Computed values

At the CHGNet 0.3.0 (machine-learned potential) level, Nb5Ti5Ge6 [#38] (+3.6% strain applied along the [100] axis) shows an E_strained − E_unstrained of 8.013 meV per atom and a uniaxial tensile stress (negative in compression) of 3.984 GPa.

According to PBE+D3, Sb2Se3 [#62] (-1.5% strain applied along the [010] axis) has an E_strained − E_unstrained of 1.316 meV per atom and a uniaxial tensile stress (negative in compression) of -0.998 GPa.

According to PET-MAD-S 1.6 (machine-learned potential), ordered Sc0.5In0.5N [#123] (-1.5% strain applied along the [100] axis) has an E_strained − E_unstrained of 2.951 meV per atom and a uniaxial tensile stress (negative in compression) of -5.315 GPa.

At the PBEsol level, Mg2SiO4 [#227] (-0.8% strain applied along the [110] axis) shows an E_strained − E_unstrained of 0.635 meV per atom and a uniaxial tensile stress (negative in compression) of -2.462 GPa.

According to PBE+D3(BJ), HfTe5 [Cmcm] (+1% biaxial strain in the (010) plane) has an E_strained − E_unstrained of 1.669 meV per atom and an average in-plane normal stress (+ tensile, − compressive) of 1.004 GPa.

According to GFN1-xTB (tight binding), ordered Zr0.25Ti0.75N [#166] (ε_biax = +0.8% in the (0001) plane) has an E_strained − E_unstrained of 2.122 meV per atom and an average in-plane normal stress (+ tensile, − compressive) of 3.516 GPa.

According to rigid-ion Morse (force field), ZnMg6O7 [#166] (-1% strain applied along the [11-20] axis) has an E_strained − E_unstrained of 0.784 meV per atom and a uniaxial tensile stress (negative in compression) of -2.673 GPa.

According to PET-OMAD-S+D3(BJ) (machine-learned potential), Mg4H2O5 [P-3m1] (+1.5% uniaxial strain along [1-100]) has an E_strained − E_unstrained of 1.489 meV per atom and a uniaxial tensile stress (negative in compression) of 3.749 GPa.

According to LDA, Zn4RbAs3 [#123] (ε_biax = +1.5% in the (001) plane, all other strains zero) has an E_strained − E_unstrained of 2.938 meV per atom and an average in-plane normal stress (+ tensile, − compressive) of 1.642 GPa.

According to SevenNet-l3i5 (machine-learned potential), ordered Ta0.75Nb0.25C [#221] (ε_biax = +0.8% in the (001) plane) has an E_strained − E_unstrained of 3.218 meV per atom and an average in-plane normal stress (+ tensile, − compressive) of 5.625 GPa.

At the PBEsol level, ordered Ga0.5Al0.5N [#156] (-0.5% strain applied along the [1-100] axis) shows an E_strained − E_unstrained of 0.275 meV per atom and a uniaxial tensile stress (negative in compression) of -1.520 GPa.

According to PET-MAD-S 1.6 (machine-learned potential), 6H-SiC [#186] (+0.5% strain applied along the [11-20] axis) has an E_strained − E_unstrained of 0.344 meV per atom and a uniaxial tensile stress (negative in compression) of 2.116 GPa.

At the PET-OMat-S (machine-learned potential) level, Al4Fe2Be5 [#12] (ε_biax = -1.2% in the (001) plane) shows an E_strained − E_unstrained of 3.179 meV per atom and an average in-plane normal stress (+ tensile, − compressive) of -3.775 GPa.

According to MACE-MPA-0 (machine-learned potential), Ba2SrTi3O9 [P4mm] (+3% biaxial strain in the (100) plane, other dimensions held) has an E_strained − E_unstrained of 16.66 meV per atom and an average in-plane normal stress (+ tensile, − compressive) of 6.166 GPa.

According to MACE-MPA-0 (machine-learned potential), Al3CuNiRu3 [#38] (ε_biax = +0.5% in the (001) plane) has an E_strained − E_unstrained of 0.674 meV per atom and an average in-plane normal stress (+ tensile, − compressive) of 1.631 GPa.

At the PBE level, Ta2SrBaO6 [#38] (+2.4% uniaxial deformation along [100], cell otherwise fixed) (remark: doubtful) shows an E_strained − E_unstrained of 7.395 meV per atom.